Simulation summary

Crystal & Symmetry & Case & Theory & Remark & Result \\
\hline
zinc-blende GaAs & F-43m & As on Ga's site next to Se on As's site & r2SCAN & - & binding energy E$_b$ (positive if bound) for (As$_{Ga}$-Se$_{As}$)$^{+}$ from As$_{Ga}^{0}$ + Se$_{As}^{+}$ 0.54 eV \\
trigonal Ta$_3$SeBr$_6$Cl & P3m1, no. 156 & - & r2SCAN+rVV10 & - & energy per unit area required to peel a layer from the bulk 16.3 meV Å⁻²; per-atom exfoliation energy 64 meV per atom; vacuum level difference between the two sides of the monolayer 0.75 eV; layer thickness d (between outermost atomic centres) 3.62 Å; relaxation strain of the exfoliated layer 0.0 % \\
monoclinic rubidium silver sulfide Rb$_2$Ag$_4$S$_3$ & C2/m, no. 12 & Cl incorporated on the S sublattice, on the 4i (0.36, 0, 0.46) site & r2SCAN with HSE06 band edges & - & (+/0) donor level above the valence band 0.92 eV; (+/0) donor level below the conduction band 0.02 eV \\
tetragonal thorium oxide selenide (ThOSe) & P4/nmm, no. 129 & Y incorporated on the Th sublattice & DD-RSH-CAM & - & (0/-) acceptor level above the valence band 0.01 eV; (0/-) acceptor level below the conduction band 1.76 eV \\
UFeSi & Pnma & (100) surface, ending in Si over Fe & r2SCAN & - & atom-projected moment m of the Fe atoms closest to the surface 0.73 μB; atom-projected moment m of the U atoms closest to the surface 2.38 μB \\
4H-carborundum & - & interstitial P (P$_{i}$) diffusion, triply positive & RPA+ on HSE06's orbitals & this method missed its lab check & E$_{mig}$ (within the (0 0 1) plane) 1.48 eV \\
Sr$_2$Cr$_{0.75}$Al$_{0.25}$TaO$_6$ & Fm$\bar{3}$m, no. 225 & random solid solution & r2SCAN+U & The cell didn't keep the structure that is given, since the atoms of one kind of site moved 0.18 Å together, so its values are those of a distorted form & mean bond length d$_{av}$(Cr–O) 1.98 Å; mean bond length d$_{av}$(Al–O) 1.93 Å \\
LHO pyrochlore & - & - & r2SCAN & - & E$_{coh}$ (SOC) 7.45 eV atom⁻¹ \\
orthorhombic ordered Ba$_{0.5}$Sr$_{0.5}$Zn$_2$ & Immm, no. 71 & neutral Zn-site vacancy, in the zinc-rich limit & r2SCAN & - & unrelaxed defect formation energy 0.81 eV \\
cubic zirconium(IV) pyrophosphate & Pa$\bar{3}$, no. 205 & - & r2SCAN & - & ΔE$_f$ -2.84 eV atom⁻¹ \\
rhombohedral Bi$_2$TeS$_2$ & R3m, no. 160 & F incorporated on the S sublattice, at (0, 0, 0.83), Wyckoff 3a & HSE06 & - & (+/0) donor level above the valence band 1.16 eV; (+/0) donor level below the conduction band 0.00 eV \\
quartz-type germanium(IV) oxide & - & H-Hf pair (H$_{i}$–Hf$_{Ge}$) & HSE06 & the host may rearrange around Hf_Ge–H_i(-1) & spin magnetic moment in the -1 charge state 0 μB \\